Calculated properties

According to MS0, a two-dimensional structure of CaOCl has an E_vac − E_CBM of 3.48 eV.
According to HSE06+D3, a two-dimensional structure of SiSbTe3 (R-3, #148) (layer number N = 1) has an E_vac − E_CBM of 3.71 eV.
According to r²SCAN+D4, a Cs2Ga2As2O(110) slab (C2/m, #12) (3.8 Å thick film) has an E_vac − E_CBM of 1.47 eV.
At the PBEsol level, a BaCa2P2(10-11) slab (P-3m1, #164) (3.6 Å thick film) shows an E_vac − E_CBM of 1.85 eV.
According to LDA, a two-dimensional structure of Mo2SSeTe2 (remark: doubtful) has an E_vac − E_CBM of 3.98 eV.
At the HISS level, a CdGa4Bi4S(010) slab (R3m, #160) (8.9 Å thick film) shows an E_vac − E_CBM of 3.65 eV.
According to r2SCAN, a K2CuVSe4(100) slab (Fddd, #70) (4.2 Å thick film) has an E_vac − E_CBM of 3.89 eV.
According to PBEsol, a chalcopyrite CuBSe2(110) slab (3.7 Å thick film) has an E_vac − E_CBM of 3.79 eV.
According to HSE06, a two-dimensional structure of MnPt2Se6 has an E_vac − E_CBM of 4.91 eV.
At the PBEsol level, a matlockite-type BaFI(100) slab (P4/nmm, #129) (9.2 Å thick film) shows an E_vac − E_CBM of 1.47 eV.
According to PBEsol+U, an InMnVF6(11-20) slab (P312, #149) (5.5 Å thick film) has an E_vac − E_CBM of 3.02 eV.
According to HSEsol+SOC, a two-dimensional structure of W4MoS7Se3 (Cm, #8) (layer number N = 1) (remark: doubtful) has an E_vac − E_CBM of 3.88 eV.
According to r2SCAN, a Sr2ZrSnO6(010) slab (P2_1/c, #14) (5.8 Å thick film) has an E_vac − E_CBM of 1.83 eV.
At the mBEEF level, a tetragonal CsAgCl2(100) slab (12.4 Å thick film) shows an E_vac − E_CBM of 2.64 eV.
According to r²SCAN+D3(BJ), the (010) surface of NbVO5 (P21/m) (7.4 Å film) has an E_vac − E_CBM of 5.02 eV.
At the TASK level, an ordered Mg0.5Cd0.5S(010) slab (Cm, #8) (6.1 Å thick film) shows an E_vac − E_CBM of 2.31 eV.
At the HISS+SOC level, a (11-20) film of CdInSbSe (about 9 Å thick (on the ordered crystal's own axes), with P for the outermost Sb) shows an E_vac − E_CBM of 3.98 eV.
According to HSE06, a Ba2AuO2Br(11-20) slab (R-3m, #166) (4.3 Å thick film) has an E_vac − E_CBM of 1.05 eV.
At the r2SCAN level, a sheet of GeSb2Te4 (Pbam) (2 layers) shows an E_vac − E_CBM of 3.92 eV.
At the r2SCAN level, a two-dimensional structure of LiCN4H2O shows an E_vac − E_CBM of 1.33 eV.
At the r²SCAN+D3(BJ) level, an AlSb(100) slab (P4_2/mnm, #136) (11.2 Å thick film) shows an E_vac − E_CBM of 4.63 eV. As measured, AlSb (zincblende, F-43m) has an electron affinity of 3.65 eV.
According to LDA, an Ag2HgGeSe2Te2(110) slab (Fmm2, #42) (12.3 Å thick film) (remark: doubtful: the cells may differ in a second way, such as a distortion that only some of them made, so their differences needn't come from the stated change) has an E_vac − E_CBM of 5.02 eV.
According to r2SCAN, a BaSrCa2Sb2O(100) slab (I4mm, #107) (9.6 Å thick film) has an E_vac − E_CBM of 2.05 eV.
At the r²SCAN+D3(BJ)-ATM level, a two-dimensional structure of HfP2O6F2 (P-3m1, #164) (3 ML) shows an E_vac − E_CBM of 2.80 eV.
At the r2SCAN level, the (010) surface of Ga2AlP2Sb (Cm) (4.0 Å film) shows an E_vac − E_CBM of 3.63 eV.
According to PBEsol, a TlI3(001) slab (Pnma, #62) (9.6 Å thick film) has an E_vac − E_CBM of 4.41 eV.
At the PBEsol level, a KAuSe(010) slab (Cmcm, #63) (16.3 Å thick film) shows an E_vac − E_CBM of 2.62 eV.
According to r2SCAN, a SrAg2Te2(10-11) slab (P-3m1, #164) (10.6 Å thick film) has an E_vac − E_CBM of 2.99 eV.
According to HISS, a Cd4HgS4Te(010) slab (Cm, #8) (8.4 Å thick film) has an E_vac − E_CBM of 3.91 eV.
At the HLE17 level, the (100) surface of AgZn2BO4 (I-42m) (4.7 Å film) shows an E_vac − E_CBM of 5.62 eV.
At the LDA level, a RbAgH2Br4(010) slab (I222, #23) (12.1 Å thick film) shows an E_vac − E_CBM of 2.94 eV.
At the HSE06 level, the (100) surface of RaSr2F6 (I4/mmm) (8.4 Å film) shows an E_vac − E_CBM of 0.79 eV.